| crystal | case | functional | remark | result |
|---|---|---|---|---|
| α-cristobalite SiO2(101) with 4.9 single silanols per nm² | reaction O-Fe(iPr-amd)* + H2 → O-FeH* + HiPr-amd (co-reactant's ligand exchange; following O-H* + Fe(iPr-amd)2 → O-Fe(iPr-amd)* + HiPr-amd; the grafted Fe is bonded to one O and one OH of the surface; iPr-amd = N,N'-diisopropylacetamidinato), 1.63 nm² cell | HSE06-D3(BJ)//r²SCAN+rVV10 | r2SCAN+rVV10 missed its lab check on barriers; a lower path may exist | activation barrier (from the adsorbed state) 0.71 eV; transition-state energy (relative to the separated reactants) 0.61 eV; reverse barrier (from the adsorbed products) 0.92 eV; overall barrier (largest rise from any state to a later one, desorption included) 1.68 eV |
| β-Si₃N₄(0001) slab with 6.0 OH and 6.0 NH surface sites per nm² | reaction O-H* + AlMe3 → O-AlMe2* + CH4 (first ligand exchange), in-plane supercell area of 1.50 nm² | HSE06-D3(BJ)//r²SCAN+rVV10 with a ωB97M-V cluster correction | r2SCAN+rVV10 missed its lab check on barriers | activation barrier (from the adsorbed state) 0.76 eV; transition-state energy (relative to the separated reactants) -0.44 eV; reverse barrier (from the adsorbed products) 1.88 eV |
| Si(111) with one F bonded to every outermost Si atom | etch step (*Si)3Si• + PF5(g) → (*Si)3SiF + PF4(g) (the dangling bond taking F from PF5), surface area of 1.15 nm² per cell | RPBE//r²SCAN+rVV10 | r2SCAN+rVV10 missed its lab check on barriers; semilocal DFT tends to lower or remove radicals' barriers | activation barrier (from the adsorbed state) 1.10 eV; reverse barrier (from the adsorbed products) 1.54 eV; overall barrier (largest rise from any state to a later one, desorption included) 1.32 eV |
| Ge(111), with one H on each top Ge atom | reaction Ge-H* + WF6 → Ge-WF5* + HF (ligand exchange on a hydrogen-ended surface), 1.25 nm² cell | rev-vdW-DF2//r²SCAN+rVV10 | not checked against measurements | activation barrier (from the adsorbed state) 1.64 eV; transition-state energy (relative to the separated reactants) 1.39 eV; reverse barrier (from the adsorbed products) 0.55 eV; overall barrier (largest rise from any state to a later one, desorption included) 1.64 eV |